First-principles data

formula; space group; system; functional; computed minimum direct band gap [eV]
InGa5B2N8; R3m; -; MS-PBEl; 1.051
MgCdZn2O4; P3m1; -; WC; 0.407
orthorhombic SiS₂; -; under uniaxial strain of -3% in the [100] direction; TASK; 4.671
AlGaV2O8; C2/m; -; rVV10; 3.154